Computed values

formula	symmetry	system	theory	remark	result
CaHF	F-43m	(110) surface, 9.7 Å film	PBE	-	distance between the film's outermost nuclei 7.884 Å; shortest distance between two atoms 2.240 Å
NiH	Fm-3m	(001) surface, 7.4 Å film	PBE	-	distance between the film's outermost nuclei 5.905 Å; shortest distance between two atoms 1.785 Å
H2Cd2O2BrCl	P3m1	(11-20) surface, 3.7 Å film	PBEsol	-	distance between the film's outermost nuclei 2.632 Å; shortest distance between two atoms 0.977 Å
CaGaGeH	P3m1	(11-20)-oriented surface, 8.3 Å thick layer	PBE	-	distance between the film's outermost nuclei 8.476 Å; shortest distance between two atoms 1.688 Å
rutile GeO2	P42/mnm	(001) surface, 4.3 Å film	PBEsol	-	distance between the film's outermost nuclei 3.218 Å
Cd	Fm-3m	(001) surface, 9.0 Å film	PBE	doubtful	distance between the film's outermost nuclei 7.034 Å
δ-TiH<sub>2</sub>	-	(110)-oriented surface, 13.9 Å thick layer	r²SCAN	-	distance between the film's outermost nuclei 12.54 Å; shortest distance between two atoms 1.782 Å
t-Te	-	(10-11)-oriented surface, 8.4 Å thick layer	PBE	-	distance between the film's outermost nuclei 6.793 Å
orthorhombic tridymite (SiO<sub>2</sub>)	C222<sub>1</sub>	(110)-oriented surface, 13.1 Å thick layer	PBEsol	doubtful	distance between the film's outermost nuclei 10.79 Å
MgZnHF3	Cmcm	(110) surface, 13.5 Å film	PBEsol	-	distance between the film's outermost nuclei 12.18 Å; shortest distance between two atoms 1.525 Å
SrCaOsH6	F-43m	(110) surface, 10.4 Å film	r²SCAN	-	distance between the film's outermost nuclei 10.06 Å; shortest distance between two atoms 1.717 Å
Mg2CdHg2S5	I-4m2	(100) surface, 6.1 Å film	LDA	doubtful: the cells may differ in a second way, such as a distortion that only some of them made, so their differences needn't come from the stated change	distance between the film's outermost nuclei 4.535 Å
Mg<sub>3</sub>H<sub>2</sub>Cl<sub>4</sub>	I4/mmm	(100)-oriented surface, 3.6 Å thick layer	PBEsol	-	distance between the film's outermost nuclei 3.258 Å; shortest distance between two atoms 1.683 Å
CaH2	Fm-3m	(110) surface, 5.7 Å film	PBEsol	-	distance between the film's outermost nuclei 3.786 Å; shortest distance between two atoms 2.228 Å
fcc Ca	Fm-3m	(110)-oriented surface, 13.5 Å thick layer	PBEsol	-	distance between the film's outermost nuclei 11.41 Å